excess La atom in non-crystalline Al2O3, q = +3, mean over supercells; PBEsol on r2SCAN geometries (remark: not checked against measurements; a learned potential made the glass; a lower path may be missing); barrier to migrate 10 Å from its lowest site: 4.84 eV
excess Rh atom in non-crystalline HfSiO4, q = 0, mean over supercells; DFT-r2SCAN (remark: not checked against measurements; a learned potential made the glass; a lower path may be missing); barrier to migrate 10 Å from its lowest site: 1.37 eV
an extra Cd atom in hydrogenated amorphous silicon carbonitride (SiCN:H) with 39% H, charge 0, mean over cells; PBEsol on r2SCAN geometries (remark: not checked against measurements; the glass is a bond-switching model); barrier to migrate 10 Å from its lowest site: 0.81 eV
excess In atom in non-crystalline Al3O3N, q = +1, mean over supercells; r2SCAN+rVV10 on r2SCAN geometries (remark: not checked against measurements; a learned potential made the glass); barrier to migrate 10 Å from its lowest site: 3.78 eV
extra Zn atom in hydrogenated amorphous silicon carbide (SiC:H) with 42% H, q = 0, mean over supercells; PBEsol on r2SCAN geometries (remark: not checked against measurements; the glass is a bond-switching model); barrier to migrate 10 Å from its lowest site: 1.93 eV
excess Co atom in non-crystalline SiO2, q = +1, mean over supercells; DFT-r2SCAN (remark: this method missed its lab check; a learned potential made the glass); barrier to migrate 10 Å from its lowest site: 0.63 eV
interstitial Li in a-SiCN:H with 39 at.% H, q = 0, mean over supercells; DD-PBE0 on r2SCAN geometries (remark: not checked against measurements; the glass is a bond-switching model; charge or spin leaves the guest in some cells); barrier to migrate 10 Å from its lowest site: 1.30 eV
interstitial Cs in a-SiCN:H with 39 at.% H, q = +1, mean over supercells; DFT-r2SCAN (remark: not checked against measurements; the glass is a bond-switching model); barrier to migrate 10 Å from its lowest site: 1.08 eV
additional La atom in phosphosilicate glass (PSG) containing one P atom for every eight Si atoms, q = +1, mean over supercells; DD-PBE0 on r2SCAN geometries (remark: not checked against measurements; the glass is a bond-switching model; a lower path may be missing; a saddle is unconfirmed); barrier to migrate 10 Å from its lowest site: 3.08 eV
excess Li atom in non-crystalline Ga2O3, q = +1, mean over supercells; DFT-r2SCAN (remark: not checked against measurements; a learned potential made the glass); barrier to migrate 10 Å from its lowest site: 1.87 eV
extra Pb atom in amorphous fluorosilicate glass (SiOF) with 7% F, q = +1, mean over supercells; r2SCAN+rVV10 on r2SCAN geometries (remark: not checked against measurements; the glass is a bond-switching model); barrier to migrate 10 Å from its lowest site: 1.19 eV
excess Li atom in non-crystalline Si3N4, q = +1, mean over supercells; HSE06 on r2SCAN geometries (remark: not checked against measurements; a learned potential made the glass; the guest binds to a flaw of the glass in some cells); barrier to migrate 10 Å from its lowest site: 2.15 eV
an extra La atom in amorphous sp²-bonded BN, charge +1, mean over cells; PBEsol on r2SCAN geometries (remark: not checked against measurements; the glass is a bond-switching model; a lower path may be missing); barrier to migrate 10 Å from its lowest site: 3.44 eV
amorphous SiOCN with 11% H and one added La atom, q = +1, mean over supercells; DD-PBE0 on r2SCAN geometries (remark: not checked against measurements; the glass is a bond-switching model; a lower path may be missing); barrier to migrate 10 Å from its lowest site: 4.01 eV
an extra Rb atom in fluorosilicate glass (SiOF) with 7% F, charge +1, mean over cells; DFT-r2SCAN (remark: not checked against measurements; the glass is a bond-switching model); barrier to migrate 10 Å from its lowest site: 1.27 eV
one excess Pb atom in methyl-terminated silicate glass (SiCOH) having 2 methyl groups per 3 Si atoms, q = +1, mean over supercells; r2SCAN+rVV10 on r2SCAN geometries (remark: not checked against measurements; the glass is a bond-switching model); barrier to migrate 10 Å from its lowest site: 0.88 eV
an extra K atom in amorphous sp²-bonded BN, charge +1, mean over cells; DFT-r2SCAN (remark: not checked against measurements; the glass is a bond-switching model; the guest binds to a flaw of the glass in some cells; may be too low, as a lower state was found; a saddle is unconfirmed; a lower path may be missing); barrier to migrate 10 Å from its lowest site: 3.47 eV
one excess Sb atom in methyl-terminated silicate glass (SiCOH) having 2 methyl groups per 3 Si atoms, q = 0, mean over supercells; DFT-r2SCAN (remark: not checked against measurements; the glass is a bond-switching model); barrier to migrate 10 Å from its lowest site: 2.07 eV
amorphous SiBCN with 8% H and one added Ru atom, q = +1, mean over supercells; DD-PBE0 on r2SCAN geometries (remark: not checked against measurements; the glass is a bond-switching model; the guest binds to a flaw of the glass in some cells; charge or spin leaves the guest in some cells; an electronic state is unsure); barrier to migrate 10 Å from its lowest site: 3.30 eV
excess Al atom in non-crystalline HfO2, q = +3, mean over supercells; PBEsol on r2SCAN geometries (remark: not checked against measurements; a learned potential made the glass; may be too low, as a lower state was found; a lower path may be missing); barrier to migrate 10 Å from its lowest site: 3.53 eV
normal-density amorphous SiO2 prepared by bond switching with a single Na interstitial, q = +1, mean over supercells; r2SCAN+rVV10 on r2SCAN geometries (remark: not checked against measurements; the glass is a bond-switching model); barrier to migrate 10 Å from its lowest site: 0.44 eV